Calculated properties

Within ωB97M-V//r2SCAN+rVV10, SiH2I2 adsorbed on dried amorphous SiO2, with strained, exposed Si and 1.4 free OH per nm² (coverage 0.69 per nm², intact) (remark: the same calculation in r2SCAN+rVV10 missed its lab check; one small patch, and a learned potential made the glass; the surface is metastable, as it has a lower form; at best metastable, as a reacted form is lower in r2SCAN+rVV10) is found to have a ΔE_ads (negative means binding) of -0.75 eV.
Within HSE06 on r2SCAN geometries, a Zn atom (bonded to 4 O; 3.16 Å from the defect) at an O vacancy holding one H (charge +1; as H on metal; the missing O was bonded to 2 Ga and 1 Zn; nearest metals Ga at 1.8 Å, Ga at 2.0 Å, Zn at 2.7 Å, Zn at 2.9 Å and Zn at 3.2 Å) in amorphous InGaZnO4 (cooled at 3 K/ps) (remark: such values missed their lab check; a learned potential made the glass) is found to have a QCC C_Q for Zn-67 of -19.5 MHz.